Simulation summary

tetragonal LaMg4Ir2 (P4_2/mnm, #136) was studied in DFT-r2SCAN, where its first-neighbor distance r(Mg–Ir) equals 2.70 Å and its first-neighbor distance r(La–Ir) equals 3.03 Å.
CaLa2VO6 (R-3) was studied in r2SCAN+U shifted to the HSE06 gap, where its E_onset (direct absorption, α = 1/μm) equals 2.94 eV, its computed offset of the absorption onset above the band gap equals 0.09 eV, its E_onset (direct absorption, α = 10/μm) equals 2.97 eV, its absorption coefficient at 589 nm from direct transitions equals 0.00 per μm and its theoretical maximum power conversion efficiency of a 0.5 μm thick solar cell from direct absorption equals 2.6 %.
Within DFT-r2SCAN, Ca2YPaO6 (R3) is found to have an O 2p electron count per atom (filled states) of 4.9 and an occupied O 2p band centre relative to the VBM of -1.50 eV.
orthorhombic BaMgH4 (Cmcm, #63) was studied in DFT-r2SCAN, where its average QTAIM charge of Ba equals 1.46 e, its average QTAIM charge of Mg equals 1.65 e and its average QTAIM charge of H equals -0.78 e.
Within r2SCAN+rVV10 shifted to the HSE06 gap, orthorhombic Rb2OsBr2Cl4 (Fmmm, #69) is found to have a n (E ∥ a, λ = 589 nm) of 2.18, a refractive index at 589 nm for light polarized along b of 2.14 and a refractive index along the c axis at 589 nm of 1.96.
C9H3Cl3O3 (P212121) was studied in r2SCAN+rVV10, where its Bader volume averaged over C sites equals 8.9 Å^3, its Bader volume averaged over H sites equals 5.6 Å^3, its Bader volume averaged over O sites equals 18.1 Å^3 and its Bader volume averaged over Cl sites equals 30.1 Å^3.
Mg3PtGa3 (C2/m) was studied in DFT-r2SCAN, where its stiffness coefficient c46 equals 3.3 GPa.
Within DFT-r2SCAN, tetragonal Ca2Pd3ZnAl4 (P-4m2, #115) is found to have a Bader volume averaged over Ca sites of 14.1 Å^3, a Bader volume averaged over Pd sites of 32.0 Å^3, a Bader volume averaged over Zn sites of 21.9 Å^3 and a Bader volume averaged over Al sites of 11.0 Å^3.
Within DFT-r2SCAN, orthorhombic TaRuB (Pbam, #55) is found to have a formation energy per atom of -0.69 eV atom⁻¹.
tetragonal MgIr2Al2 (P4/mbm, #127) was studied in DFT-r2SCAN, where its DOS(EF) equals 0.24 per eV per atom.
KCaIrH6 (F-43m) was studied in r2SCAN shifted to the HSE06 gap + spin-orbit coupling, where its RI (long-wavelength limit) equals 1.90, its electronic contribution to the dielectric constant equals 3.62, its refractive index at 589 nm equals 1.94, its reciprocal dispersive power equals 30, its E_onset (direct absorption, α = 1/μm) equals 4.83 eV and its computed offset of the absorption onset above the band gap equals 0.57 eV.
Y3TaB7 (Cmcm) was studied in DFT-r2SCAN, where its unscreened Drude ħω_p equals 2.47 eV, its lowest principal unscreened plasma frequency equals 1.75 eV, its energy of the lowest-lying plasmon equals 18.47 eV, its opaque-surface solar absorptance α_sol equals 53 %, its daylight transmission at 10 nm thickness equals 36 % and its bandwidth of hyperbolic dispersion equals 0.00 eV.
Within DFT-r2SCAN, cubic NbCo4Cu (F-43m, #216) is found to have an ωp of 3.75 eV, an rms electron group velocity at EF of 2.48 ×10⁵ m/s, an electrical resistivity times electron MFP of 9.35 ×10⁻¹⁶ Ω m² and a current spin polarisation P of -4 %.
Within r2SCAN+rVV10, triclinic C16H10N4O2 (P-1, #2) is found to have an energy above hull (E_hull) of 279 meV/atom, a cohesion energy of 5.40 eV atom⁻¹ and a mass per unit volume of 1.54 g/cc.
tetragonal V4Co5As5 (I-4, #82) was studied in DFT-r2SCAN, where its dE_g/dP equals 2.2 meV/GPa, its computed volumetric deformation potential of the energy gap equals -0.40 eV, its computed aV (lowest direct gap) equals -0.73 eV and its K equals 176 GPa.
Within DFT-r2SCAN, monoclinic La2AuGa (P2_1/m, #11) is found to have an ε2^inter(0.5 eV) of 71, an ε2^inter(0.75 eV) of 43, an ε2^inter(1 eV) of 32, an ε2^inter(1.25 eV) of 29, an ε2^inter(1.5 eV) of 22 and an ε2^inter(2 eV) of 18.
La6FeAu2 (P21/c) was studied in DFT-r2SCAN, where its average QTAIM charge of La equals 0.89 e, its average QTAIM charge of Fe equals -1.46 e and its average QTAIM charge of Au equals -1.95 e.
Within DFT-r2SCAN, orthorhombic Zr2IrSi2 (Immm, #71) is found to have a L* value of 75, a colour parameter a* of -2, a yellowness (b*) of 4 and a C*ab of 4.
Within DFT-r2SCAN, La2Pt3Ga2 (Cmcm) is found to have a first-neighbor distance r(Pt–Ga) of 2.58 Å and a first-neighbor distance r(La–Pt) of 2.96 Å.
monoclinic CsUBS4 (P2_1/m, #11) was studied in DFT-r2SCAN, where its absolute value of the nuclear quadrupole coupling constant of boron equals 0.228 MHz and its highest NQR transition frequency for B equals 0.114 MHz.
Within DFT-r2SCAN, Ni2Cu2Zn (C2/m) is found to have an unscreened Drude ħω_p of 5.85 eV, a lowest principal unscreened plasma frequency of 5.63 eV, an energy of the lowest-lying plasmon of 11.12 eV, a plasmonic quality factor −ε1/ε2 at 633 nm of 0.41, an opaque-surface solar absorptance α_sol of 35 % and a daylight transmission at 10 nm thickness of 26 %.
Within DFT-r2SCAN, orthorhombic MgNi2In2 (Pmmn, #59) is found to have a formation energy per atom of -0.18 eV atom⁻¹.
orthorhombic ZnMnSnS4 (Imma, #74) was studied in DFT-r2SCAN, where its DOS(EF) equals 0.056 per eV per atom.
Within DFT-r2SCAN, monoclinic Sr3Zn4Si2 (C2/m, #12) is found to have an atomic volume of 24.2 Å³/atom.
Within DFT-r2SCAN, hexagonal Mg14GaSb (P-6m2, #187) is found to have a ρλ product along the least favorable axis of 19.6 ×10⁻¹⁶ Ω m².
Within r2SCAN+U, tetragonal Li2CeAmMo4O16 (P-4, #81) is found to have an absolute local spin moment on Ce including SOC of 0.89 μB, an absolute local spin moment on Am including SOC of 5.33 μB and a net spin moment μS from a spin-orbit calculation of 6.83 μB per formula unit.
Within DFT-r2SCAN, tetragonal TaPd2Pt (I-4m2, #119) is found to have a first-neighbor distance r(Pd–Pt) of 2.78 Å and a first-neighbor distance r(Ta–Pd) of 2.78 Å.
Within r2SCAN+rVV10, rhombohedral RbNa2Ag3As2 (R-3m, #166) is found to have an energy above hull (E_hull) of 0.0 meV/atom, a cohesion energy of 2.72 eV atom⁻¹ and a mass per unit volume of 5.17 g/cc.
Sr2NiPd3Sn4 (P-4m2) was studied in DFT-r2SCAN, where its computed band gap including spin-orbit coupling equals 0.00 eV.
Within DFT-r2SCAN, tetragonal TiMnCu4In2 (P4/mmm, #123) is found to have a wavelength of the dip in R(λ) of 410 nm and a R_min at the reflectivity dip of 43 %.
Within DFT-HSE06, Ba2BeZrS5 (Cmc21) is found to have a computed bandgap of 1.79 eV.
Within DFT-r2SCAN, monoclinic AuIn2 (C2/m, #12) is found to have a Bader volume averaged over Au sites of 24.7 Å^3 and a Bader volume averaged over In sites of 22.2 Å^3.